Calculated properties

## W2Ru5Cu (space group Amm2)
r²SCAN results
electronic density of states near the Fermi level (within about 0.2 eV): 0.754 states/eV per atom
Hill shear modulus: 148.8 GPa
VRH Young's modulus: 385.6 GPa
νH: 0.295
vL (polycrystal): 6.036 km/s
transverse sound velocity vt of the polycrystalline aggregate: 3.252 km/s

## hexagonal LiO (space group P63/mmc), +1.5% uniaxial strain along [1-100]
AM05 results
electron effective mass: 0.89 mₑ

## Ta3SnO8 (space group P2), at the lattice parameters of V3SnO8
GGA-PBEsol results
electronic density of states near the Fermi level (within about 0.4 eV): 0.269 states/eV per atom

## Zr8Ru3Pd (space group P4/mmm)
PET-OMat-S (machine-learned potential) results
elastic modulus C44: 51.26 GPa
νH: 0.318
vL (polycrystal): 4.956 km/s
transverse sound velocity vt of the polycrystalline aggregate: 2.563 km/s
Debye temperature (elastic): 317.7 K